DFT results

Formula & Space group & Functional & Remark & First-shell ⟨d⟩ at the Mn site [Å] \\
\hline
Mn5Ir & C2/m & DFT-PBEsol & not the ground state & 2.618 \\